gaseous WI6, name: tungsten hexaiodide | ωB97M-V//ωB97X-D3(BJ) (remark: not checked against measurements; far from the other functionals; the neutral has a lower form; probably a little low, as the bonds to iodine come out too short) | EA (vertical) 4.47 eV